DFT results

According to band alignment (HSE06, as a correction to r²SCAN), Y$_{2}$GeO$_{5}$(100) in C2/c, #15 (remark: about 0.7 eV less on a face of like energy) has a barrier height for electron injection from InP (HSE06) of 2.91 eV.
According to DFT (r2SCAN), barium uranium nitride (Ba$_{3}$U$_{2}$N$_{6}$) in I4/mmm, #139 has a ΔH$_{f}$ of -1.22 eV per atom.
At the hybrid DFT (HSE06) level, rubidium bismuth selenide (RbBi$_{4}$Se$_{7}$) in C2/m, #12 shows a theoretical smallest valence-to-conduction band separation at the same k-point of 1.49 eV and a theoretical electronic band gap E$_{g}$ with SOC included of 0.98 eV.
At the hybrid DFT (HSE06) level, CeGeO$_{4}$ in I4$_{1}$/amd, #141 shows a magnetic moment per atom of 0.00 μ_B/atom.
At the DFT-PBEsol level, titanium tungsten silicide (Ti$_{2}$WSi$_{2}$) in P4/mbm, #127 shows a theoretical band gap of 0.00 eV.
According to hybrid DFT (HSE06), Cs2MgBr4 in I4/mmm has a theoretical band gap of 4.91 eV.
At the DFT (r2SCAN) level, a (10$\bar{1}$0) slab of lutetium nickel silicide (Lu$_{2}$Ni$_{3}$Si) in P6$_{3}$/mmc, #194 (NSP calculation) shows a workfunction of 3.41 eV.
At the DFT (r2SCAN) level, lanthanum molybdenum carbide (La$_{2}$Mo$_{2}$C$_{3}$) in C2/m, #12 shows a shear modulus of 72 GPa and a Young's modulus E of 183 GPa.